tetragonal Fe₆CoPt (P4/mmm) was studied in DFT-PBE (remark: doubtful: it includes the strain energy of another functional's geometry), where its energy of formation equals -0.06 eV/atom.
Within RPBE, BaSrZrPbO6 (Pmmm) (remark: doubtful: it includes the strain energy of another functional's geometry) is found to have an energy of formation of -2.28 eV/atom.
trigonal Ti₂Re₂S₇Se (P3m1) was studied in optB88-vdW (remark: doubtful: it includes the strain energy of another functional's geometry), where its energy of formation equals -0.85 eV/atom.
Measurements on TiZrO4 (Pbcn) find a formation enthalpy of -2024.1 kJ/mol (298 K). TiZrO4 (P-4m2) was studied in DFT-PBE, where its energy of formation equals -3.12 eV/atom.
La2ScYO6 (P4/mmm) was studied in DFT-PBE (remark: doubtful: it includes the strain energy of another functional's geometry), where its energy of formation equals -3.12 eV/atom.
Within AM05, orthorhombic Ti₂SiGe (Pmmm) (remark: doubtful: it includes the strain energy of another functional's geometry) is found to have an energy of formation of -0.58 eV/atom.
CdHgZn2S4 (Cm) was studied in DFT-PBEsol, where its energy of formation equals -0.57 eV/atom.
tetragonal NaCuMnF₆ (P4₂nm) was studied in PBE+U, where its energy of formation equals -2.52 eV/atom.
monoclinic HfPtSe₄ (P2/m) was studied in r2SCAN+D3(BJ), where its energy of formation equals -0.91 eV/atom.
trigonal Sn₂SiGe₃ (P3m1) was studied in optB88-vdW (remark: doubtful: it includes the strain energy of another functional's geometry), where its energy of formation equals 0.11 eV/atom.
Ruddlesden–Popper Sr₄Ti₃O₁₀ was studied in DFT-PBE, where its energy of formation equals -3.11 eV/atom.
cubic Nb₄Co₇Ge₆ (Im3̄m) was studied in DFT-PBE (remark: doubtful: it includes the strain energy of another functional's geometry), where its energy of formation equals -0.31 eV/atom.
Within DFT (r2SCAN), monoclinic SnGeSiO₆ (P2) (remark: doubtful: it includes the strain energy of another functional's geometry) is found to have an energy of formation of -2.04 eV/atom.
monoclinic WCS (C2/m) was studied in PET-MAD-S 1.6 (machine-learned potential), where its energy of formation equals 0.23 eV/atom.
Within r2SCAN+D3(BJ), CdAl2SnO6 (P-3m1) is found to have an energy of formation of -2.30 eV/atom.
Within DFT-PBE, tetragonal NbWO₅ (I4mm) (remark: doubtful: it includes the strain energy of another functional's geometry) is found to have an energy of formation of -2.24 eV/atom.
Within DFT (LDA), tetragonal V₄NbC₅ (I4/mmm) (remark: doubtful: it includes the strain energy of another functional's geometry) is found to have an energy of formation of -0.48 eV/atom.
Within WC, orthorhombic Cu₃Co (Imm2) is found to have an energy of formation of 0.14 eV/atom.
Cd2Bi (Fmmm) was studied in DFT-PBE, where its energy of formation equals 0.08 eV/atom.
Within DFT (r2SCAN), trigonal Ag₃Cu₄Al₃ (P3m1) is found to have an energy of formation of 0.00 eV/atom.
trigonal Sn₆C₅Ge (P3m1) was studied in DFT (LDA), where its energy of formation equals 0.77 eV/atom.
Within DFT (r2SCAN), Sn4PtS2Se8 (P3m1) (remark: doubtful: it includes the strain energy of another functional's geometry) is found to have an energy of formation of -0.42 eV/atom.
Within DFT (LDA), monoclinic Y₂In₃BN₆ (Cm) (remark: doubtful: it includes the strain energy of another functional's geometry) is found to have an energy of formation of -0.64 eV/atom.
trigonal cesium hexafluoroplatinate(IV) (Cs₂PtF₆) (P3̄m1) was studied in PET-MAD-S 1.6+D3(BJ) (machine-learned potential), where its energy of formation equals -2.43 eV/atom.
Within revTPSS, Sn5C4Ge (R3m) (remark: doubtful: it includes the strain energy of another functional's geometry) is found to have an energy of formation of 0.69 eV/atom.
Within DFT-PBEsol, tetragonal YScInN₃ (I4mm) is found to have an energy of formation of -1.22 eV/atom.
Within SevenNet-0 (machine-learned potential), tetragonal BiInO₂Se (I4mm) is found to have an energy of formation of -1.06 eV/atom.
Within PW91, rhombohedral SnSi₄C₅ (R3m) (remark: doubtful: it includes the strain energy of another functional's geometry) is found to have an energy of formation of 0.04 eV/atom.
Within PW91, tetragonal PbSc₂HfO₆ (P4/mmm) (remark: doubtful: it includes the strain energy of another functional's geometry) is found to have an energy of formation of -2.51 eV/atom.
Within MACE-MPA-0+D3(BJ) (machine-learned potential), monoclinic Sb₄O₃S₃ (C2) is found to have an energy of formation of -0.85 eV/atom.
cubic Mg₄PbSiO₈ (F4̄3m) was studied in DFT-PBEsol, where its energy of formation equals -2.40 eV/atom.
Within MACE-MPA-0 (machine-learned potential), rhombohedral Hf₃Nb₃Si₂ (R32) is found to have an energy of formation of -0.36 eV/atom.